{"formula": "Sn7Pb2Si5", "sg": "R3m", "xc": "r²SCAN", "formation energy [eV per atom]": 0.23}
{"formula": "BaIrRh2In4", "sg": "R-3m", "xc": "r2SCAN+SOC", "remark": "doubtful: it includes the strain energy of another functional's geometry", "formation energy [eV per atom]": -0.41}
{"formula": "Zr3C2", "sg": "P4/mbm", "xc": "MACE-MPA-0 (machine-learned potential)", "formation energy [eV per atom]": -0.19}
{"formula": "Zr4C2AsSe", "sg": "P-6m2", "xc": "MACE-MPA-0 (machine-learned potential)", "formation energy [eV per atom]": -1.10}
{"formula": "UZn2Ge2", "sg": "I4/mmm", "xc": "r²SCAN", "formation energy [eV per atom]": -0.22}
{"formula": "FeCoPd6", "sg": "P4/mmm", "xc": "HSE", "remark": "doubtful: it includes the strain energy of another functional's geometry", "formation energy [eV per atom]": -0.30}
{"formula": "Y4PtAl3", "sg": "Pmm2", "xc": "DFT-LDA", "remark": "doubtful: it includes the strain energy of another functional's geometry", "formation energy [eV per atom]": -0.62}
{"formula": "TaNb3As2N2", "sg": "Cm", "xc": "GGA-PBEsol", "remark": "doubtful: it includes the strain energy of another functional's geometry", "formation energy [eV per atom]": -0.76}